* In2Al4NP5 [No. 8], +1.5% uniaxial deformation along [100]: HSE06 computed smallest direct gap 0.578 eV
* Hf5NbC4 [No. 164]: MACE-MPA-0 (machine-learned potential) formation energy -0.68 eV per atom
* Sc2Ge2Se5 [P-3m1]: LDA computed smallest direct gap 0.673 eV
* CuBeN [No. 14]: PBE+D4 mean electron effective mass 0.49 electron masses
* Li4TiCO6 [C2], -3% biaxial strain in the (001) plane: r2SCAN (remark: doubtful) hole mass (harmonic mean over directions) 1.937 m_e
* Li6CS [No. 187], (0001) biaxial strain, ε∥ = +3%, ε⊥ = 0: PBEsol density of states within about 0.2 eV of the Fermi level 0.097 states/eV per atom
* ordered PtGe0.4Si0.6 [No. 12]: MACE-MPA-0 (machine-learned potential) (remark: without LO-TO splitting) highest zone-center phonon frequency 358 cm⁻¹
* Na2PdAs2 [No. 63]: PBEsol volume 22.2 Å³ per atom
* TbCuIn [No. 189]: PET-OMat-S (machine-learned potential) volume 21.3 Å³ per atom
* GeZrS3O [No. 38]: PBE (remark: doubtful) lattice constant c 7.895 Å
* gamma-TiAl: r2SCAN lattice constant a 2.814 Å, lattice constant c 4.054 Å, density 3.871 g/cm³, mean distance to the nearest neighbour 2.814 Å [experiment: TiAl (tetragonal P4/mmm): a = 2.826, c = 4.074 Å (phase in multiphase Dy-doped Ti-Al alloy, XRD Rietveld refinement); TiAl (γ, P4/mmm): density 3.7 g/cm³]
* TiTaWN3 [No. 6], under 4.5 GPa: LDA density of states within about 0.4 eV of the Fermi level 0.214 states/eV per atom
* ordered WS1.5Se0.5, 2D sheet, uniaxial strain of +1% in the sheet plane, transverse to the shortest primitive vector: PBE computed smallest direct gap 1.809 eV
* TiTaC2 [No. 59], +4.5% shear, axes [001] and [100]: PET-MAD-S 1.6 (machine-learned potential) lowest optical phonon at the zone centre (negative if imaginary) 100.6 cm⁻¹
* CdIn2SnSb4 [No. 8], +0.75% equibiaxial strain in (001): PBEsol volume 34.8 Å³ per atom
* ordered GaP0.5As0.5 [No. 115], +0.5% equibiaxial strain in (100): GW (G0W0@PBE) computed smallest direct gap 1.814 eV [experiment: GaP0.5As0.5 (alloy, F-43m): smallest direct gap 2.04 eV (polycrystal, 1e+17 carriers per cm³, 300 K, electroreflectance)]
* ScAsSe2Te, 2D sheet, at the lattice parameters of ScSbSe2Te: PBE (remark: doubtful) electron affinity 4.79 eV
* Cs2AgCrCl6 [No. 164], +2% uniaxial deformation along [11-20]: PBE volume 31.7 Å³ per atom
* W2SSe3 [C2/m]: rev-vdW-DF2 hole mass (harmonic mean over directions) 0.883 m_e
* Hf2ZrTaO8 [No. 25]: MACE-MPA-0 (machine-learned potential) lowest optical phonon at the zone centre (negative if imaginary) -110.8 cm⁻¹
* ordered Si0.5Ge0.3Sn0.2 [No. 160], -1.5% equibiaxial strain in (0001): PBE volume 23.7 Å³ per atom
* SnCSi2O8 [C2]: PBE volume 12.7 Å³ per atom
* WPI [P-6m2]: PBE+D3(BJ) density of states within about 0.2 eV of the Fermi level 0.545 states/eV per atom
* MnCoNi2 [No. 47], +1% uniaxial deformation along [001]: AM05 density of states within about 0.4 eV of the Fermi level 1.287 states/eV per atom, largest spin moment on one atom 2.855 μB